Calculated properties

Within DFT-LDA, Ga₄N₂PAs (010) (Cm) (7.1 Å thin film) (remark: doubtful: it includes the strain energy of another functional's geometry) is found to have an E_surf of 0.4 J m⁻².
TaCoNi (100) (I4mm) (7.8 Å thin film) was studied in PET-OMat-S (machine-learned potential), where its E_surf equals 2.6 J m⁻².
Within PET-OMAD-S (machine-learned potential), TiTaSn (001) (I4/mmm) (21.9 Å thin film) is found to have an E_surf of 0.8 J m⁻².
Au₃Sn₂ (010) (Fdd2) (10.4 Å thin film) was studied in TM (remark: doubtful: it includes the strain energy of another functional's geometry), where its E_surf equals 0.7 J m⁻².
Zn₂GaNO₂ (100) (Cmc2₁) (14.4 Å thin film) was studied in r2SCAN meta-GGA, where its E_surf equals 1.0 J m⁻².
Within r2SCAN meta-GGA, the (110) surface of HgPb2Br4 (C2/m) (12.7 Å film) is found to have an E_surf of 0.2 J m⁻².
Ni₂Zr₃Ge₄ (010) (C2/m) (6.0 Å thin film) was studied in HSE06 hybrid DFT (remark: doubtful: it includes the strain energy of another functional's geometry), where its E_surf equals 1.7 J m⁻².
MgRuNiAl (110) (F-43m) (8.4 Å thin film) was studied in r²SCAN+rVV10, where its E_surf equals 2.2 J m⁻².